Q: What does MACE-MPA-0 (machine-learned potential) give for Sb_Si (site 2 of 2) in R8 silicon in R-3 (sublattice concentration 1/32) (remark: doubtful)?
A: The substitutional energy is 0.45 eV.

Q: What does DFT-PBEsol give for SnSiC2 in P-4m2?
A: The highest zone-center phonon frequency of the computed cell is 711.3 cm⁻¹ and the excess enthalpy over a mechanical mixture of F-43m SnC and F-43m SiC is 98.77 meV per atom.

Task: estimate the DFT (r2SCAN) result for the (11-20) face of CoFe in R-3m (8.9 Å slab).
Answer: D(E) averaged from about 0.2 eV below to about 0.2 eV above EF 0.900 states/eV per atom, near-EF spin polarization -67.40 % and highest spin moment of any atom 3.201 μ_B

Q: What does PBEsol+D3 give for the (110) face of zinc-blende aluminum phosphide (17.4 Å slab) (remark: doubtful: it includes the strain energy of another functional's geometry)?
A: The γ_surf is 1.18 J/m^2.

Task: estimate the DFT (LDA) result for neutral V_Ti (next to 2 C and 4 N) in Ti4CN3 in Pm-3m (pure-element reservoirs, 32-atom supercell).
Answer: energy of formation 5.63 eV

Task: estimate the PBE+D3(BJ) result for the (11-20) face of zinc silicon phosphide in P3m1 (3.7 Å slab) (remark: doubtful: it includes the strain energy of another functional's geometry).
Answer: γ_surf 0.68 J/m^2

Task: estimate the DFT-PBE result for Ba2RuNbO6 in P4/mmm.
Answer: magnetization M 0.11 μB per atom

Q: What does DFT-PBE give for the (110) face of HfTiN2 in P4/mmm (8.8 Å slab) (remark: doubtful: the k-mesh, or the interpolation on it, may be too coarse)?
A: The D(E) averaged from about 0.2 eV below to about 0.2 eV above EF is 0.509 states/eV per atom.